Computed values

Q: What does r²SCAN give for the (103) surface of PtBe8Ge7As16 in I-4?
A: The surface energy per unit area is 0.99 J/m².

Q: What does r2SCAN+rVV10 give for a (010)-oriented Mg2ZnS3 surface in Cmc2_1?
A: The surface energy per unit area is 0.68 J/m².

Q: What does r²SCAN give for the (10-10) surface of Ti6Si2B in P-62m?
A: The surface energy per unit area is 2.54 J/m².

Q: What does r²SCAN give for a (10-11)-oriented C36 MgNi2 surface?
A: The surface energy per unit area is 1.85 J/m².

Task: estimate the r2SCAN+rVV10 result for a (21-31)-oriented TiNb3O6 surface in R-3.
Answer: surface energy per unit area 1.35 J/m²

Task: estimate the r2SCAN+rVV10 result for a (401)-oriented BaBiBS4 surface in C2/m.
Answer: surface energy per unit area 0.36 J/m²

Task: estimate the r²SCAN result for a (101)-oriented Pd5Au2Sb surface in I4/mmm.
Answer: surface energy per unit area 1.36 J/m²

Q: What does RPBE give for the (310) surface of Ni5B2 in C2/c (no spin)?
A: The surface energy per unit area is 2.04 J/m².

Q: What does r²SCAN give for the (111) surface of HfW2O8 in P213?
A: The surface energy per unit area is 0.66 J/m².

Task: estimate the r²SCAN result for a (010)-oriented MoMn8Ni9Al18 surface in C2/m.
Answer: surface energy per unit area 1.79 J/m²

Task: estimate the r²SCAN result for a (110)-oriented Zr4Sb3 surface in I-43d.
Answer: surface energy per unit area 1.29 J/m²

Task: estimate the r²SCAN result for a (211)-oriented quadruple perovskite LaCu3Fe4O12 surface.
Answer: surface energy per unit area 1.26 J/m²